First-principles data

Sr(OH)$_{2}$·H$_{2}$O (#26) by r2SCAN+rVV10 -> occupation n_2p per O atom 5.1, occupied O 2p band centre relative to the VBM -2.07 eV, occupation n_1s per H atom 0.3, occupied H 1s band centre relative to the VBM -5.35 eV
Ba$_{5}$Bi$_{3}$F (#140) by r2SCAN+rVV10 -> occupation n_2p per F atom 5.7, occupied F 2p band centre relative to the VBM -6.83 eV
C$_{18}$H$_{10}$FeN$_{4}$ (#2) by r2SCAN+rVV10 -> occupation n_3d per Fe atom 6.7, occupied Fe 3d band centre relative to the VBM -0.56 eV, occupation n_2p per C atom 2.7, occupied C 2p band centre relative to the VBM -5.53 eV, occupation n_2p per N atom 3.5, occupied N 2p band centre relative to the VBM -4.28 eV
La$_{3}$Au$_{4}$Zn$_{4}$ (#71) by r²SCAN -> occupation n_3d per Zn atom 10, centre of gravity of the occupied Zn 3d states with respect to the Fermi energy -7.49 eV
FrKAu2 (Amm2) by r²SCAN -> occupation n_3p per K atom 6.0, occupied K 3p band centre relative to the VBM -15.09 eV, occupation n_5d per Au atom 9.9, occupied Au 5d band centre relative to the VBM -3.30 eV
La$_{2}$Pd$_{4}$GaSi$_{3}$ (#115) by r²SCAN -> occupation n_4s per Ga atom 1.2, centre of gravity of the occupied Ga 4s states with respect to the Fermi energy -6.57 eV, occupation n_4p per Ga atom 2.1, centre of gravity of the occupied Ga 4p states with respect to the Fermi energy -3.10 eV, occupation n_3p per Si atom 2.8, centre of gravity of the occupied Si 3p states with respect to the Fermi energy -3.13 eV
Pd$_{8}$Bi$_{2}$As (#12) by r²SCAN -> occupation n_4s per As atom 1.6, centre of gravity of the occupied As 4s states with respect to the Fermi energy -12.14 eV, occupation n_4p per As atom 3.4, centre of gravity of the occupied As 4p states with respect to the Fermi energy -4.97 eV
Ca$_{2}$Ni$_{4}$IrSb$_{3}$ (#115) by r²SCAN -> occupation n_3d per Ni atom 9.0, centre of gravity of the occupied Ni 3d states with respect to the Fermi energy -2.01 eV, occupation n_5d per Ir atom 8.3, centre of gravity of the occupied Ir 5d states with respect to the Fermi energy -2.63 eV, occupation n_5s per Sb atom 1.7, centre of gravity of the occupied Sb 5s states with respect to the Fermi energy -10.30 eV
Ni$_{12}$ZnGe$_{3}$ (#123) by r²SCAN -> occupation n_4p per Ge atom 3.1, centre of gravity of the occupied Ge 4p states with respect to the Fermi energy -4.96 eV
La$_{8}$ZnBi$_{5}$ (#82) by r2SCAN+rVV10 -> occupation n_5d per La atom 2.2, centre of gravity of the occupied La 5d states with respect to the Fermi energy -1.81 eV, occupation n_4f per La atom 0.1, centre of gravity of the occupied La 4f states with respect to the Fermi energy -1.53 eV, occupation n_3d per Zn atom 9.9, centre of gravity of the occupied Zn 3d states with respect to the Fermi energy -6.88 eV
MnNiAl$_{12}$ (#38) by r²SCAN -> occupation n_3d per Mn atom 6.2, centre of gravity of the occupied Mn 3d states with respect to the Fermi energy -2.14 eV, occupation n_3d per Ni atom 8.9, centre of gravity of the occupied Ni 3d states with respect to the Fermi energy -3.14 eV, occupation n_3p per Al atom 2.1, centre of gravity of the occupied Al 3p states with respect to the Fermi energy -4.59 eV
ZrTi$_{2}$O$_{6}$ (#8) by r²SCAN -> occupation n_4d per Zr atom 1.6, occupied Zr 4d band centre relative to the VBM -3.05 eV, occupation n_3d per Ti atom 1.9, occupied Ti 3d band centre relative to the VBM -3.02 eV, occupation n_2p per O atom 4.9, occupied O 2p band centre relative to the VBM -2.14 eV
NbV$_{4}$Ir$_{5}$ (#123) by r²SCAN -> occupation n_4d per Nb atom 4.2, centre of gravity of the occupied Nb 4d states with respect to the Fermi energy -2.69 eV, occupation n_3d per V atom 3.8, centre of gravity of the occupied V 3d states with respect to the Fermi energy -2.36 eV, occupation n_5d per Ir atom 7.9, centre of gravity of the occupied Ir 5d states with respect to the Fermi energy -3.57 eV
Rh$_{2}$Sn (#62) by r²SCAN -> occupation n_4d per Rh atom 8.4, centre of gravity of the occupied Rh 4d states with respect to the Fermi energy -2.43 eV, occupation n_5s per Sn atom 1.3, centre of gravity of the occupied Sn 5s states with respect to the Fermi energy -8.48 eV, occupation n_5p per Sn atom 2.5, centre of gravity of the occupied Sn 5p states with respect to the Fermi energy -4.20 eV
ScNi$_{2}$RuC (#123) by r²SCAN -> occupation n_2p per C atom 3.4, centre of gravity of the occupied C 2p states with respect to the Fermi energy -5.97 eV
HfCrSb4 (Cm) by r²SCAN -> occupation n_5p per Sb atom 3.4, centre of gravity of the occupied Sb 5p states with respect to the Fermi energy -3.04 eV
BiMgSc$_{2}$O$_{6}$ (#146) by r²SCAN -> occupation n_2p per O atom 5.1, occupied O 2p band centre relative to the VBM -2.89 eV
C$_{17}$H$_{13}$ClCuN$_{2}$O$_{6}$ (#2) by r2SCAN+rVV10 -> occupation n_2p per N atom 3.5, occupied N 2p band centre relative to the VBM -5.19 eV, occupation n_1s per H atom 0.7, occupied H 1s band centre relative to the VBM -6.24 eV, occupation n_3d per Cu atom 9.3, occupied Cu 3d band centre relative to the VBM -2.25 eV
Pd$_{9}$Au$_{2}$Sn (#123) by r²SCAN -> occupation n_4d per Pd atom 9.3, centre of gravity of the occupied Pd 4d states with respect to the Fermi energy -2.41 eV, occupation n_5d per Au atom 9.7, centre of gravity of the occupied Au 5d states with respect to the Fermi energy -4.03 eV, occupation n_5s per Sn atom 1.3, centre of gravity of the occupied Sn 5s states with respect to the Fermi energy -8.12 eV
Fe$_{2}$O(SO$_{4}$)$_{2}$·7H$_{2}$O (#2) by r2SCAN+U+rVV10 -> occupation n_2p per O atom 5.0, occupied O 2p band centre relative to the VBM -3.26 eV
C$_{10}$H$_{18}$O$_{4}$ (#2) by r2SCAN+rVV10 -> occupation n_2p per C atom 2.8, occupied C 2p band centre relative to the VBM -4.15 eV, occupation n_1s per H atom 0.7, occupied H 1s band centre relative to the VBM -4.25 eV, occupation n_2p per O atom 4.4, occupied O 2p band centre relative to the VBM -3.53 eV
orthorhombic calcium hafnate by r²SCAN -> occupation n_5d per Hf atom 1.8, occupied Hf 5d band centre relative to the VBM -2.71 eV, occupation n_2p per O atom 5.1, occupied O 2p band centre relative to the VBM -1.64 eV
La$_{3}$Zn$_{4}$Si$_{4}$ (#71) by r²SCAN -> occupation n_5d per La atom 2.5, centre of gravity of the occupied La 5d states with respect to the Fermi energy -2.34 eV, occupation n_4f per La atom 0.2, centre of gravity of the occupied La 4f states with respect to the Fermi energy -1.94 eV, occupation n_3d per Zn atom 9.9, centre of gravity of the occupied Zn 3d states with respect to the Fermi energy -7.80 eV
C$_{9}$H$_{6}$Br$_{3}$F$_{6}$N$_{3}$O$_{4}$S$_{2}$ (#2) by r2SCAN+rVV10 -> occupation n_2p per N atom 3.3, occupied N 2p band centre relative to the VBM -5.16 eV, occupation n_3p per S atom 1.5, occupied S 3p band centre relative to the VBM -7.30 eV, occupation n_4p per Br atom 4.9, occupied Br 4p band centre relative to the VBM -2.91 eV